First-principles data

anatase TiO2 with 2 La for Ti and 1 W for Ti in 8 formula units, lowest arrangement found, stress-free, space group P1, the ideal anatase cell's axes a ≤ b, single domain at 0 K and fixed strain
functional: DFT-LDA
remark: the same calculation in r2SCAN+rVV10 missed its lab check; the anatase cell is probably only metastable; the anatase cell is partly reconstructed
middle principal static permittivity: 19.2
highest principal static permittivity: 24.2